With DFT-PBE, we obtain for NaP₂Sb (space group #227) a ΔH_f of 0.81 eV/atom.
Calculations on CaHg₂Sb₂ (space group #139) (pressure: 4 GPa) with DFT-PBEsol yield a N(E) within ~0.2 eV of E_F of 0.456 states/eV per atom.